Simulation summary

Compound	Symmetry	Theory	Remark	Result
NaHCl₂	No. 12	r2SCAN meta-GGA	-	ε_∞ (r2SCAN) 2.41
Rb₂Pd₂TlBi	No. 6	r2SCAN meta-GGA	-	ρ(300 K) for 8 nm × 8 nm wire from r2SCAN 67.9 μΩ cm
MgZrOs₂	No. 225	r2SCAN+rVV10	-	formation enthalpy -0.05 eV atom⁻¹
YCuTe₂	No. 11	r2SCAN+rVV10	-	volume per atom 27.4 Å^3/atom
NaMgSb	No. 129	r2SCAN meta-GGA	-	high-frequency relative permittivity 7.65; frequency of the lowest Γ-point optical mode 82 1/cm; highest phonon frequency at Γ with the non-analytical term correction 285 1/cm; average polar-mode frequency ⟨ω⟩ 102 1/cm
Ca3ErGa2	Pmc21	r2SCAN meta-GGA	4f moments left out	total magnetic moment per atom 0.00 μB/atom
Y₂PtH₄	No. 139	r2SCAN meta-GGA	-	computed bandgap 0.00 eV
Ba₂ZrSi₂O₈	No. 71	at 0 K, the Pockels tensor	-	largest linear electro-optic coefficient at constant strain 0.00 pm/V; maximum clamped n³r/ε (ε along the applied field) 0.00 pm/V; clamped Pockels figure of merit n³r maximised over direction 0.0 pm/V